compound & space group & case & theory & remark & top zone-centre optical mode [cm⁻¹] \\
\hline
AsGa6N2P3 & P3m1 & +2% (0001) biaxial strain & r2SCAN & without LO-TO splitting & 616 \\
CoNi2Ru3 & Pmmm & same cell size and shape as Fe3CoNi2 & PBEsol & without LO-TO splitting & 315 \\
ZrAl3-type Pd3In & I4/mmm & - & r2SCAN & without LO-TO splitting & 200 \\
Sr2ScBiO6 & R-3 & on the lattice of Ba2ScBiO6 & HSE06 & without LO-TO splitting & 671 \\
Ag2Se3Si & Imm2 & - & SevenNet-l3i5 (machine-learned potential) & without LO-TO splitting & 439 \\
MgLa2Al & Fm-3m & - & LDA & without LO-TO splitting & 209 \\
In4N3As & P3m1 & -3.6% uniaxial strain along [0001], other dimensions held & SOGGA & doubtful: the k-mesh, or the interpolation on it, may be too coarse; without LO-TO splitting & 551 \\
AsGa6N4P & P3m1 & - & r2SCAN & without LO-TO splitting & 658 \\
Al2AsSb & P4/nmm & - & PET-OMat-S (machine-learned potential) & without LO-TO splitting & 236 \\
Au2Ge2LaZn & P-3m1 & - & SevenNet-0 (machine-learned potential) & doubtful: it relaxed to a cell whose proportions differ from the given one's by over 8%; without LO-TO splitting & 162 \\
TiZn2Zr & P4/mmm & - & PBEsol & without LO-TO splitting & 239 \\
CaCo3B2 & P6/mmm & - & SevenNet-l3i5 (machine-learned potential) & without LO-TO splitting & 619 \\